First-principles data

## monolayer GaSe on a polar monolayer of CuBiP2Se6, √3×√3 on 1×1 cells, rotated by 30°, the polar layer strained to fit, as the polar layer's dipole switches from away from GaSe to toward it
HSE06-D3(BJ) on r2SCAN+rVV10 geometries results
remark: not checked against measurements
variation of the out-of-plane electrostatic potential step Δφ (upper vacuum minus lower vacuum): 0.562 V